Calculated properties

According to HSE06 (partly with r²SCAN force constants) + T-matrix and Boltzmann transport, an As substitutional on Zn (As$_{Zn}$) in wurtzite ZnO in P6$_{3}$mc, no. 186 (+1 charge state, 1 × 10²⁰ defects per cm³, excluding phonon scattering by free carriers) (remark: the same calculation in r2SCAN missed its lab check on dopants that give free carriers; the defect's scattering is probably a little low; the longest shear waves are probably too slow) has a mean phonon-defect scattering rate from the force-constant change alone (0.5 THz) of 0.25 ns⁻¹ and a mean phonon-defect scattering rate from the force-constant change alone (1 THz) of 3.5 ns⁻¹.
At the r²SCAN + T-matrix and Boltzmann transport level, an Al substitutional on Mg (Al$_{Mg}$) in cubic MgO in Fm$\bar{3}$m, no. 225 (+1 charge state, 1 × 10²⁰ defects per cm³, excluding phonon scattering by free carriers) (remark: this method missed its lab check on dopants that give free carriers; the defect's scattering is probably a little low) shows a mean phonon-defect scattering rate from the force-constant change alone (2 THz) of 0.039 ns⁻¹, a mean phonon-defect scattering rate from the force-constant change alone (3 THz) of 0.20 ns⁻¹, a mean phonon-defect scattering rate from the force-constant change alone (4 THz) of 0.68 ns⁻¹, a mean phonon-defect scattering rate from the force-constant change alone (6 THz) of 8.7 ns⁻¹, a mean phonon-defect scattering rate from the force-constant change alone (8 THz) of 54 ns⁻¹ and a mean phonon-defect scattering rate from the force-constant change alone (12 THz) of 69 ns⁻¹.
At the PBEsol (partly with r²SCAN force constants) + T-matrix and Boltzmann transport level, a F interstitial (F$_{i}$) in monoclinic Ga$_{2}$O$_{3}$ (-1 charge state, 1 × 10²⁰ defects per cm³, excluding phonon scattering by free carriers) (remark: the same calculation in r2SCAN missed its lab check on dopants that give free carriers; the defect's scattering is probably a little low; the longest shear waves are probably too slow) shows a mean phonon-defect scattering rate from the force-constant change alone (1 THz) of 0.29 ns⁻¹.
According to r²SCAN + T-matrix and Boltzmann transport, a Si substitutional on In (Si$_{In}$) in rhombohedral ZnInGaO$_{4}$ in R3m, no. 160 (ordered structure, +1 charge state, defect concentration 1×10²⁰ cm⁻³, electron-phonon scattering neglected) (remark: this method missed its lab check on dopants that give free carriers; the defect's scattering is probably a little low; the real, disordered material conducts heat much less well) has a mean phonon-defect scattering rate from the force-constant change alone (0.5 THz) of 0.0066 ns⁻¹, a mean phonon-defect scattering rate from the force-constant change alone (1 THz) of 0.10 ns⁻¹, a mean phonon-defect scattering rate from the force-constant change alone (1.5 THz) of 0.59 ns⁻¹, a mean phonon-defect scattering rate from the force-constant change alone (2 THz) of 1.8 ns⁻¹, a mean phonon-defect scattering rate from the force-constant change alone (3 THz) of 39 ns⁻¹ and a mean phonon-defect scattering rate from the force-constant change alone (4 THz) of 51 ns⁻¹.
According to PBEsol (partly with r²SCAN force constants) + T-matrix and Boltzmann transport, a Mo substitutional on Si (Mo$_{Si}$) in 3C-SiC (charge state 0, 2 unpaired spins, defect concentration 1e20 cm⁻³) (remark: the same calculation in r2SCAN missed its lab check; leaves out scattering by the defect's spin or reorientation; from a small supercell, whose images affect the defect strongly) has a mean phonon-defect scattering rate from the force-constant change alone (2 THz) of 0.14 ns⁻¹, a mean phonon-defect scattering rate from the force-constant change alone (3 THz) of 0.82 ns⁻¹, a mean phonon-defect scattering rate from the force-constant change alone (4 THz) of 3.5 ns⁻¹, a mean phonon-defect scattering rate from the force-constant change alone (6 THz) of 140 ns⁻¹, a mean phonon-defect scattering rate from the force-constant change alone (8 THz) of 110 ns⁻¹ and a mean phonon-defect scattering rate from the force-constant change alone (12 THz) of 57 ns⁻¹.
According to PBEsol (partly with r²SCAN force constants) + T-matrix and Boltzmann transport, La on B's site in zinc-blende BP in F-43m (neutral, La relaxed off the site, 1e20 defects/cm³) (remark: the same calculation in r2SCAN missed its lab check; from a small supercell, whose images affect the defect strongly; the force constants are rough) has a mean phonon-defect scattering rate from the force-constant change alone (1.5 THz) of 0.51 ns⁻¹, a mean phonon-defect scattering rate from the force-constant change alone (2 THz) of 2.5 ns⁻¹, a mean phonon-defect scattering rate from the force-constant change alone (3 THz) of 260 ns⁻¹, a mean phonon-defect scattering rate from the force-constant change alone (4 THz) of 99 ns⁻¹, a mean phonon-defect scattering rate from the force-constant change alone (6 THz) of 140 ns⁻¹ and a mean phonon-defect scattering rate from the force-constant change alone (8 THz) of 140 ns⁻¹.
According to HSE06 (partly with r²SCAN force constants) + T-matrix and Boltzmann transport, a Fe interstitial (Fe$_{i}$) in cubic In$_{2}$O$_{3}$ (charge state +2, 4 unpaired electrons, free-carrier scattering neglected, defect concentration 1 × 10²⁰ cm⁻³) (remark: the same calculation in r2SCAN missed its lab check on dopants that give free carriers; the defect's scattering is probably a little low; leaves out scattering by the defect's spin or reorientation; rough, as an atom is too loosely held to be harmonic; rough, as it relaxed to another structure than r2SCAN's; that move may be an artifact of one k-point) has a mean phonon-defect scattering rate from the force-constant change alone (0.5 THz) of 0.31 ns⁻¹, a mean phonon-defect scattering rate from the force-constant change alone (1 THz) of 6.9 ns⁻¹, a mean phonon-defect scattering rate from the force-constant change alone (1.5 THz) of 140 ns⁻¹, a mean phonon-defect scattering rate from the force-constant change alone (2 THz) of 170 ns⁻¹, a mean phonon-defect scattering rate from the force-constant change alone (3 THz) of 130 ns⁻¹ and a mean phonon-defect scattering rate from the force-constant change alone (4 THz) of 120 ns⁻¹.
According to r²SCAN + T-matrix and Boltzmann transport, F on C's site in C in Fd-3m (charge +2, 1 unpaired electron, no free-carrier scattering, 1e20 defects/cm³) (remark: this method missed its lab check on dopants that give free carriers; leaves out scattering by the defect's spin or reorientation) has a mean phonon-defect scattering rate from the force-constant change alone (4 THz) of 0.62 ns⁻¹, a mean phonon-defect scattering rate from the force-constant change alone (6 THz) of 3.6 ns⁻¹, a mean phonon-defect scattering rate from the force-constant change alone (8 THz) of 16 ns⁻¹, a mean phonon-defect scattering rate from the force-constant change alone (12 THz) of 260 ns⁻¹, a mean phonon-defect scattering rate from the force-constant change alone (16 THz) of 130 ns⁻¹ and a mean phonon-defect scattering rate from the force-constant change alone (24 THz) of 120 ns⁻¹.
According to HSE06 (partly with r²SCAN force constants) + T-matrix and Boltzmann transport, a Fe substitutional on Si (Fe$_{Si}$) in β-Si$_{3}$N$_{4}$ in P6$_{3}$/m, no. 176 (charge state -2, 4 unpaired electrons, free-carrier scattering neglected, defect concentration 1 × 10²⁰ cm⁻³) (remark: the same calculation in r2SCAN missed its lab check on dopants that give free carriers; the defect's scattering is probably a little low; leaves out scattering by the defect's spin or reorientation; this method makes the pure crystal's conductivity far too high) has a mean phonon-defect scattering rate from the force-constant change alone (2 THz) of 1.2 ns⁻¹, a mean phonon-defect scattering rate from the force-constant change alone (3 THz) of 17 ns⁻¹, a mean phonon-defect scattering rate from the force-constant change alone (4 THz) of 45 ns⁻¹, a mean phonon-defect scattering rate from the force-constant change alone (6 THz) of 240 ns⁻¹, a mean phonon-defect scattering rate from the force-constant change alone (8 THz) of 190 ns⁻¹ and a mean phonon-defect scattering rate from the force-constant change alone (12 THz) of 140 ns⁻¹.
At the HSE06 (partly with r²SCAN force constants) + T-matrix and Boltzmann transport level, a H substitutional on As (H$_{As}$) in zinc-blende GaAs (zero net charge, vacancy-interstitial-type complex with hydrogen off-center, concentration 1x10^20 cm^-3) (remark: the same calculation in r2SCAN missed its lab check; from a small supercell, whose images affect the defect strongly; rough, as an atom is too loosely held to be harmonic) shows a mean phonon-defect scattering rate from the force-constant change alone (0.5 THz) of 0.80 ns⁻¹, a mean phonon-defect scattering rate from the force-constant change alone (1 THz) of 140 ns⁻¹, a mean phonon-defect scattering rate from the force-constant change alone (1.5 THz) of 47 ns⁻¹, a mean phonon-defect scattering rate from the force-constant change alone (2 THz) of 85 ns⁻¹, a mean phonon-defect scattering rate from the force-constant change alone (3 THz) of 82 ns⁻¹ and a mean phonon-defect scattering rate from the force-constant change alone (4 THz) of 170 ns⁻¹.
At the HSE06 (partly with r²SCAN force constants) + T-matrix and Boltzmann transport level, interstitial F in BN in F-43m (charge -1, no free-carrier scattering, 1e20 defects/cm³) (remark: the same calculation in r2SCAN missed its lab check on dopants that give free carriers; the defect's scattering is probably a little low) shows a mean phonon-defect scattering rate from the force-constant change alone (3 THz) of 0.45 ns⁻¹, a mean phonon-defect scattering rate from the force-constant change alone (4 THz) of 1.5 ns⁻¹, a mean phonon-defect scattering rate from the force-constant change alone (6 THz) of 8.5 ns⁻¹, a mean phonon-defect scattering rate from the force-constant change alone (8 THz) of 31 ns⁻¹, a mean phonon-defect scattering rate from the force-constant change alone (12 THz) of 300 ns⁻¹ and a mean phonon-defect scattering rate from the force-constant change alone (16 THz) of 190 ns⁻¹.
At the r²SCAN + T-matrix and Boltzmann transport level, interstitial Fe in monoclinic HfO2 in P21/c (charge +3, 3 unpaired electrons, no free-carrier scattering, 1e20 defects/cm³) (remark: this method missed its lab check on dopants that give free carriers; the defect's scattering is probably a little low; leaves out scattering by the defect's spin or reorientation; the host's anharmonic force constants fit less well than usual) shows a mean phonon-defect scattering rate from the force-constant change alone (1.5 THz) of 7.0 ns⁻¹, a mean phonon-defect scattering rate from the force-constant change alone (2 THz) of 21 ns⁻¹, a mean phonon-defect scattering rate from the force-constant change alone (3 THz) of 69 ns⁻¹, a mean phonon-defect scattering rate from the force-constant change alone (4 THz) of 100 ns⁻¹, a mean phonon-defect scattering rate from the force-constant change alone (6 THz) of 130 ns⁻¹ and a mean phonon-defect scattering rate from the force-constant change alone (8 THz) of 110 ns⁻¹.